- A15 Mo₃Ir: DFT (LDA) density of electronic states g(E) within roughly 0.4 eV on either side of the Fermi level 1.120 states/eV per atom
- trigonal Sc₃AgIn₂(10-10) surface (P-3m1, #164), 12.8 Å thick: r2SCAN+rVV10 vacuum work function 3.7 eV
- monoclinic InAl₅N₅P (Cm, #8), neutral missing N atom (VN) (site 3 of 5), simulation box of 36 atoms: hybrid DFT (HSE06) calculated largest gap near EF 0.617 eV, calculated highest occupied to lowest unoccupied eigenvalue gap 0.000 eV
- D03 Mg3Y (Fm-3m): DFT (LDA) density of electronic states g(E) within roughly 0.4 eV on either side of the Fermi level 0.487 states/eV per atom
- tetragonal Cs₃H₂F(110) surface (I4/mmm, #139), 9.2 Å thick: DFT (r2SCAN) E_surf 0.1 J/m²
- AlB2-type PuB2 (P6/mmm), N substituting for B, 1 in 24: DFT (LDA) (remark: not the ground state; doubtful: it includes the strain energy of another functional's geometry) energy of substitution -0.8 eV
- SrScAgSeTe2 (Cmcm): DFT-PBEsol electron effective mass m* 0.56 m_e
- hexagonal YHf₂Zn₆ (P6/mmm, #191): mBEEF (remark: doubtful: the average over energy may be far from the value at the Fermi level itself, and can even change the other way) density of electronic states g(E) within roughly 0.4 eV on either side of the Fermi level 0.587 states/eV per atom
- orthorhombic SrNbB₄ (Cmmm, #65): PET-OMat-S (machine-learned potential) volume 11 Å³ per atom
- theta-tantalum(III) nitride: DFT (r2SCAN) elastic constant C33 864.1 GPa, elastic constant C44 250.9 GPa, ν (Hill average) 0.210, longitudinal wave speed cL in a polycrystal 6.856 km s⁻¹, shear sound speed (polycrystalline) 4.152 km s⁻¹, Debye temperature from elastic constants 618.7 K
- tetragonal BaPd₂GaSb (P4/nmm, #129): DFT-PBEsol heat of formation -0.8 eV/atom
- tetragonal Fe₄CoSi(110) surface (P4/mmm, #123), 7.9 Å thick: hybrid DFT (HSE06) net magnetic moment μ 2.2 Bohr magnetons per atom
- rhombohedral Ta₃MoS₇Se (R3m, #160), neutral interstitial Mo (Moᵢ), 36-atom supercell, referenced to the pure elements: HSE06+D3(BJ) (remark: doubtful: it includes the strain energy of another functional's geometry) energy of formation 1.0 eV
- rhombohedral Mg₂Zn₃S₃Te₂ (R3m, #160): WC calculated E_gap 0.7 eV
- Zr3Pt2NiGe3 (Imm2): DFT-PBEsol heat of formation -1.0 eV/atom
- monoclinic Mn₆Sn₂CN (C2/m, #12): DFT-PBEsol volumetric mass density 8.098 g cm⁻³, average nearest-neighbor distance 2.069 Å, unit cell dimension a 10.42 Å, b lattice parameter 2.957 Å, unit cell dimension c 7.896 Å, conventional unit cell angle β 90.15 degrees
- monoclinic Hf₁₀PtSb₅ (C2, #5), neutral missing Hf atom (VHf) (6-fold site), simulation box of 32 atoms: TM density of electronic states g(E) within roughly 0.4 eV on either side of the Fermi level 0.727 states/eV per atom
- tetragonal Nb₆NiCu (I4/mmm, #139), neutral missing Ni atom (VNi), simulation box of 32 atoms: SG4 density of electronic states g(E) within roughly 0.4 eV on either side of the Fermi level 0.998 states/eV per atom
- triclinic PbSn₅SeS₅ (P1, #1): DFT (LDA) (remark: doubtful: it includes the strain energy of another functional's geometry) heat of formation -0.5 eV/atom
- rhombohedral Ba₂MgAu (R3m, #160), Zn-on-Mg substitution (ZnMg), 1 of 7 replaced: PET-OMAD-S (machine-learned potential) energy of substitution -0.2 eV
- hexagonal Ca₃ZnAl₃Sn₂(10-10) surface (P-62m, #189), 18.8 Å thick: SCAN+rVV10 density of electronic states g(E) within roughly 0.2 eV on either side of the Fermi level 0.401 states/eV per atom
- orthorhombic La₂Pt₄Ga₃Si (C222, #21), neutral missing Ga atom (VGa) (5-fold site), simulation box of 30 atoms: DFT-PBEsol density of electronic states g(E) within roughly 0.4 eV on either side of the Fermi level 0.532 states/eV per atom
- Pb4CdSe2Te3 (Cm): HSEsol calculated largest gap near EF 0.981 eV, calculated highest occupied to lowest unoccupied eigenvalue gap 0.981 eV
- orthorhombic Ti₂V₃Al (Amm2, #38): PET-MAD-S 1.6 (machine-learned potential) Debye temperature from elastic constants 379.8 K